Computed values

[r2SCAN] hexagonal Re₃Os (P6₃/mmc, no. 194): crystallographic density Dx = 21.44 g/cc, energy above the convex hull of competing phases = -7 meV per atom, cohesive energy = 7.75 eV per atom, DOS(EF) = 0.71 per eV per atom
[r2SCAN+rVV10] monoclinic LiTlHPO₃ (C2, no. 5): crystallographic density Dx = 5.12 g/cc, energy above the convex hull of competing phases = 1 meV per atom, cohesive energy = 4.44 eV per atom [experiment: density 4.91 g/cm³ (monoclinic, single crystal)]
[PBE] tetragonal YFeSi (P4/nmm, no. 129): crystallographic density Dx = 5.40 g/cc, energy above the convex hull of competing phases = -35 meV per atom, cohesive energy = 5.20 eV per atom, DOS(EF) = 0.92 per eV per atom
[PBEsol] tetragonal La₄Pt₂Au (I4̄2d, no. 122): crystallographic density Dx = 10.13 g/cc, DOS(EF) = 1.21 per eV per atom
[r2SCAN] cubic Mg₃Ru₂Ge (Fd3̄m, no. 227): crystallographic density Dx = 5.75 g/cc, cohesive energy = 3.79 eV per atom, DOS(EF) = 0.473 per eV per atom
[r2SCAN] rhombohedral NaNbO₃ (R3c, no. 161): crystallographic density Dx = 4.55 g/cc, cohesive energy = 5.95 eV per atom [experiment: NaNbO3 (orthorhombic, Pbcm): density 4.55 g/cm³]
[r2SCAN] RbN3 (C2/m): crystallographic density Dx = 2.80 g/cc, energy above the convex hull of competing phases = 18 meV per atom, cohesive energy = 3.94 eV per atom [experiment: RbN3 (tetragonal, I4/mcm): density 2.79 g/cm³ (298 K)]
[r2SCAN] tetragonal CuAu₂NbS₄ (P4̄2m, no. 111): crystallographic density Dx = 5.88 g/cc, cohesive energy = 4.14 eV per atom